Simulation summary

| compound | space group | case | functional | remark | result | observed |
|---|---|---|---|---|---|---|
| Mn<sub>3</sub>Si (trimanganese silicide) | Pm-3m, #221 | - | PBEsol | - | bulk modulus 235 GPa | - |
| ordered In<sub>0.25</sub>Ga<sub>0.5</sub>Al<sub>0.25</sub> | Pmmm, #47 | - | LDA | - | density of states within about 0.2 eV of the Fermi level 0.411 states/eV per atom; mean Fermi velocity 10.24 10⁵ m/s | - |
| SrGeN2O8 | C2/m | - | r2SCAN | - | density 4.084 g/cm³; mean distance to the nearest neighbour 1.507 Å; lattice constant a 7.432 Å; lattice constant b 4.805 Å; lattice constant c 7.260 Å; β of the conventional cell 97.19 ° | - |
| SrHN | I4mm, #107 | - | PET-OMAD-S (machine-learned potential) | without LO-TO splitting | highest zone-center phonon frequency 3227 cm⁻¹ | - |
| Al<sub>4</sub>Ga<sub>2</sub>N<sub>3</sub>As<sub>3</sub> | Cm, #8 | under uniaxial strain of -0.8% in the [100] direction | PBEsol | - | longest distance from N to its first shell of neighbours 2.150 Å; mean transverse strain 0.249 % | - |
| Nb<sub>3</sub>SeS<sub>8</sub> | C2/m, #12 | - | r2SCAN+D3(BJ) | - | theoretical band gap 0.00 eV | - |
| In<sub>2</sub>Ag | P4/nmm, #129 | - | HSE06 | - | theoretical band gap 0.00 eV | In2Ag (C16, I4/mcm): band gap 0 eV (a metal, no gap) |
| AgNiTi<sub>2</sub> | Fm-3m, #225 | - | PBEsol | - | volume 15.0 Å³ per atom | - |